- amorphous Si$_3$N$_4$ with NH$_2$ and NH surface densities of 4.3 and 4.3 nm⁻², respectively, surface Si atom (bonded to 5 N, and to F of the adsorbate; 3.0 Å below the adsorbate-free surface's top heavy atom) beside reacted NF3 (split into N2 (with N from the slab, with no bond to the surface), 2 × F (on Si) and HF (with H from the slab, with no bond to the surface)), coverage 0.86 per nm²: r2SCAN+rVV10 (remark: one small patch, and a learned potential made the glass; the surface is metastable, as it has a lower form; other products may be lower) length of the shortest silicon–nitrogen bond 1.74 Å, d$_{max}$(Si–N) 2.20 Å, Si–F(ads) bond length 1.75 Å
- low-density amorphous structure of InGaZnO$_4$ at 5.53 grams per cubic centimetre, O atom (bonded to 1 In and 2 Ga; 3.86 Å from the defect) at interstitial H (charge +1; as a hydroxyl; nearest metals Ga at 2.3 Å, Ga at 2.3 Å, Zn at 2.5 Å, In at 2.9 Å and In at 3.0 Å): LAK on r2SCAN geometries (remark: such values missed their lab check; a learned potential made the glass; includes a lasting rearrangement of the glass) ¹⁷O QCC (C_Q) 4.58 MHz
- low quartz (silicon(IV) oxide), arsenic-for-oxygen substitution (As$_{\mathrm{O}}$), net spin 0 μB at charge +1 and 1 μB at charge 0: hybrid DFT (HSE06) (remark: the spin is unsure; a lower state was found) (+/0) CTL above the VBM 2.56 eV, (+/0) CTL below the CBM 5.27 eV
- ordered In$_{0.125}$Al$_{0.875}$N (Cm, no. 8), cobalt-for-indium substitution (Co$_{\mathrm{In}}$), an ordered alloy, with the pure elements as reservoirs: rev-vdW-DF2 with HSE06 band edges (remark: not checked against measurements) defect formation energy at mid-gap 1.15 eV, most stable charge state with the Fermi level at midgap 0.00 e
- Al$_{0.67}$Sc$_{0.33}$N (wurtzite), B content 8.33% of cation sites, (0001) film at 0% biaxial strain, one quasi-random Al28Sc16B4N48 cell: r2SCAN+rVV10 (remark: this method missed its lab check) ε$_{xx}$^∞ (x ⊥ c) 5.12, high-frequency dielectric constant parallel to the c axis 5.35
- monoclinic HfO$_2$, space group P21/c, doped with barium (3.12% of cation sites) and containing 1.56% compensating oxygen vacancies, clamped to the polar phase's (111) plane at +1% biaxial strain, in its own lowest orientation, one quasi-random Hf31BaO63 cell: DFT (r2SCAN) (remark: not checked against measurements) total energy difference with respect to the Pca2_1 ferroelectric film 24.4 meV per formula unit
- TiC (titanium(IV) carbide) (Fm$\bar{3}$m, no. 225), random substitution of titanium by silicon, 5.8 per 100 lattice sites, or 12% of the Ti sites: DFT (PBEsol) minimum Si–Si nearest-neighbor distance 2.99 Å, minimum Si–Ti nearest-neighbor distance 2.96 Å, minimum Si–C nearest-neighbor distance 2.01 Å, minimum Ti–Ti nearest-neighbor distance 2.98 Å, minimum Ti–C nearest-neighbor distance 2.11 Å, minimum C–C nearest-neighbor distance 2.80 Å
- otherwise H-passivated Si(001)-(2×1) surface, band of the symmetric Si-H stretch of SiH2 bonded to Cl and Si (one mode per cell) at the reacting site after the step SiH2Cl2(g) → SiH2Cl* + Cl* (at the two atoms of one dimer (bare Si and bare Si)), 2.4 nm² cell: r2SCAN+rVV10 (remark: the product may have lower forms) harm. freq. 2203 cm-1, band position with Morse anharmonic correction 2124 cm-1, harmonic frequency with H replaced by D 1576 cm-1
- atomic F adlayer on Rh(211), 1.07 nm² cell: RPBE//rev-vdW-DF2 integral formation energy per adsorbate at 0.9 nm⁻², referred to gaseous F$_2$ -2.87 eV, integral formation energy per adsorbate at 3.7 nm⁻², referred to gaseous F$_2$ -2.72 eV, integral formation energy per adsorbate at 5.6 nm⁻², referred to gaseous F$_2$ -2.53 eV, integral formation energy per adsorbate at 7.5 nm⁻², referred to gaseous F$_2$ -2.42 eV, integral formation energy per adsorbate at 9.4 nm⁻², referred to gaseous F$_2$ -2.31 eV, integral formation energy per adsorbate at 13.1 nm⁻², referred to gaseous F$_2$ -2.06 eV
- the reaction Me-amd* + HCOOH* → HMe-amd* + HCOO* on Ir(111), HMe-amd: N,N'-dimethylacetamidine, Me-amd: N,N'-dimethylacetamidinate: optB88-vdW//rev-vdW-DF2 (remark: the same calculation in rev-vdW-DF2 missed its lab check) energy barrier measured from the isolated adsorbed reactants 0.36 eV
- monoclinic hafnium(IV) oxide, oxygen vacancy (V$_{\mathrm{O}}$), charge +2, on the O site with 3 Hf at 2.04 to 2.14 Å: DFT (r2SCAN) net atomic charge from Bader analysis for one O atom 2.1 Å from the center of the defect -1.37 e, mean Bader charge per atom for 3 Hf atoms lying 2.3 Å from the defect center 2.61 e, net atomic charge from Bader analysis for one O atom 2.4 Å from the center of the defect -1.31 e, net atomic charge from Bader analysis for one O atom 2.5 Å from the center of the defect -1.31 e, mean Bader charge per atom for 3 O atoms lying 2.7 Å from the defect center -1.31 e, mean Bader charge per atom for 2 O atoms lying 2.9 Å from the defect center -1.35 e
- formation of InFCl(OH)(H$_2$O) and In(OH)$_3$(H$_2$O) from HCl and In(OH)$_2$(OInF(OH)(H$_2$O))(H$_2$O) in aqueous solution, undissociated molecules at 1 mol/L in pure water, no explicit solvent: LC-ωPBE-D3(BJ)/SMD//B3LYP-D4 (remark: checked against only a few measurements) Gibbs free energy of reaction at 25 °C -46.8 kJ mol⁻¹
- bare Ru(0001), Si atom (in C2H6NSi; bonded to N, and to 3 Ru of the surface) of reacted SiH3(NMe2) (split into C2H6NSi (on Ru) and 3 × H (on Ru)), coverage 0.99 per nm²: RPBE ΔSCF on r2SCAN+rVV10 geometries (remark: not checked against measurements; other products may be lower) core-level Si 2p3/2 binding-energy shift (relative to Si bonded to 3 H and N in gaseous SiH3(NMe2), after adding the adsorbate-free surface's work function) -2.21 eV
- bare Mo(110) slab, one impact of a neutral 25 eV Ar atom, incident along the normal, aimed at a point 0.1 Å from the middle of the widest gap between the top atoms, on a line that passes 1.56 Å from Mo at the top and 1.72 Å from Mo at the top, slab at 0 K, depths below the host's highest atom, negative above it: r2SCAN molecular dynamics (remark: one trajectory, not a mean) E$_{kin}$ of the projectile at 48.8 fs 1.11 eV, E$_{kin}$ of the projectile at 116.5 fs 1.88 eV, E$_{kin}$ of the projectile at 137.1 fs 2.28 eV, E$_{kin}$ of the projectile at 156.3 fs 2.44 eV, E$_{kin}$ of the projectile at 193.9 fs 2.49 eV
- polar orthorhombic (Pca21) HfO2 with W on 12.5% of the cation sites and compensating vacancies on 6.25% of the cation sites, stress-free, one quasi-random Hf26W4O64 cell: DFT (LDA) (remark: not checked against measurements) calculated band-gap energy (counting any defect levels) 2.68 eV
- amorphous Al2O3 with 7.2 OH per nm², intact adsorbed BCl3, coverage 0.90 per nm²: r2SCAN on r2SCAN+rVV10 geometries (remark: one small patch, and a learned potential made the glass; the surface is metastable, as it has a lower form; a bond of the surface opens) E$_{vac}$(with adsorbate) − E$_{vac}$(without adsorbate) 0.83 eV
- the reactant complex of the gas-phase ligand exchange AlH(CH3)2 + Zn(C2H5)2 → Al(C2H5)(CH3)2 + ZnH(C2H5), singlet: ωB97X-D3(BJ) Zn–H separation for the bond created by the reaction 3.96 Å, bond order (Mayer) of the Zn–H bond formed on going from reactants to products 0.00
- amorphous In-Ga-O with In:Ga = 2:1, In atom (bonded to 4 O and 1 H; to 6 O without the defect; 2.14 Å from the defect) at an O vacancy holding two H (charge 0; as two H on metals; the missing O was bonded to 4 In; nearest metals In at 2.1 Å, In at 2.2 Å, In at 2.6 Å, In at 2.6 Å and In at 3.5 Å): LAK on r2SCAN geometries (remark: such values missed their lab check, which had only other elements; a learned potential made the glass) ¹¹⁵In quadrupolar coupling constant C_Q 202 MHz
- fragmentation [CaBr]⁺ → [Ca]⁺ + Br (gas phase): ωB97M-V//ωB97X-D3(BJ) (remark: not checked against measurements) fragmentation energy at 0 K 3.61 eV
- non-resonant production of the Ti⁺/Br⁻ ion pair by electron impact on gaseous TiBr: CCSD(T)//ωB97X-D3(BJ) (remark: not checked against measurements) thermodynamic threshold energy at 0 K 7.39 eV
- wurtzite aluminium nitride (P6$_3$mc, no. 186), oxygen-for-nitrogen substitution (O$_{\mathrm{N}}$), charge +1: DFT (r2SCAN) (remark: such values missed their lab check) initial-state E$_B$(defective) − E$_B$(pristine) for N 1s, averaged over 3 atoms 3.0 Å from the defect center 0.60 eV, initial-state E$_B$(defective) − E$_B$(pristine) for N 1s, averaged over 8 atoms 3.1 Å from the defect center 0.59 eV
- *SiCl$_2$I$_2$ → *SiClI$_2$ + *Cl on NbSi$_2$(10$\bar{1}$2) (Si-terminated): harmonic transition-state theory on rev-vdW-DF2 (remark: this method missed its lab check on barriers; only an estimate, as no saddle converged) log₁₀ of the forward rate constant k$_f$ (s⁻¹) at 200 °C 10.1, log₁₀ of the forward rate constant k$_f$ (s⁻¹) at 300 °C 10.5, log₁₀ of the forward rate constant k$_f$ (s⁻¹) at 400 °C 10.8, log10 k$_b$ (s⁻¹ per site, unit coverages) at 300 °C -2.3, log₁₀ of the surface reaction probability per collision from the gas phase at 300 °C -1.1
- zb-Ga$_{0.75}$Sc$_{0.25}$N:Gd with Gd on 12.5% of cation sites, stress-free, one quasi-random Ga30Sc12Gd6N48 cell: DFT (LDA) (remark: the same calculation in HSE06 missed its lab check; 4f levels left out) calculated band-gap energy (counting any defect levels) 2.18 eV
- amorphous-phase Ru$_{20}$Al$_{80}$, melt-quenched: DFT (PBEsol) (remark: a learned potential made the glass) DOS at E$_F$ 0.32 states/(eV atom)